{"compound": "rock-salt InP", "space_group": "Fm-3m", "system": "(210) surface", "experiment": "InP (zincblende, F-43m): work function = 4.65 eV (5e+15 carriers per cm³, 300 K, n-type, photoemission)", "method": "r2SCAN", "WF [eV]": 4.66}
{"compound": "Y3AsSe2(001) slab", "space_group": "Immm, No. 71", "method": "r2SCAN", "WF [eV]": 2.55}
{"compound": "Ti6C5(01-13) slab", "space_group": "P-3m1, No. 164", "method": "PBEsol", "WF [eV]": 3.99}
{"compound": "Tl4Mg7La3(201) slab", "space_group": "C2/m, No. 12", "method": "r2SCAN", "WF [eV]": 3.07}
{"compound": "Ca3Au2Bi2", "space_group": "Cmmm", "system": "(061) surface", "method": "r2SCAN", "WF [eV]": 3.54}
{"compound": "Bi3Sr7O2(110) slab", "space_group": "I4/mmm, No. 139", "method": "r2SCAN+rVV10", "WF [eV]": 2.50}
{"compound": "Zr2Al3", "space_group": "Fdd2", "system": "(100) surface", "method": "r2SCAN", "WF [eV]": 3.85}
{"compound": "Ba2Al", "space_group": "C2/m", "system": "(201) surface", "method": "r2SCAN+rVV10", "WF [eV]": 2.14}
{"compound": "Zn3RuSc2(02-21) slab", "space_group": "R-3m, No. 166", "method": "r2SCAN", "WF [eV]": 3.75}
{"compound": "Hf4C3O(201) slab", "space_group": "Cmmm, No. 65", "method": "r2SCAN", "WF [eV]": 2.84}
{"compound": "Cu3SiTe4(001) slab", "space_group": "I-42m, No. 121", "method": "r2SCAN", "WF [eV]": 5.13}
{"compound": "Ir5Pt4", "space_group": "I4/mmm", "system": "(211) surface", "method": "r2SCAN", "WF [eV]": 5.17}